Calculations on an O vacancy with added F near the interface of amorphous HfO2 on amorphous InGaZnO4 (6.3 Å into the amorphous InGaZnO4 from interface 1) with HSE (remark: one site in one model; shallow levels aren't counted) yield a stable charge across the gap of amorphous InGaZnO4 of 1 e.
Calculations on O vacancy near the amorphous SiO₂/amorphous InGaZnO₄ interface (model 2) (d = 5.5 Å from interface 2 into a-InGaZnO₄, first shell 3 Ga / 1 In) with TASK (remark: one site in one model; shallow levels aren't counted; a lower structure may be missing) yield a stable charge across the gap of amorphous InGaZnO4 of 2 e.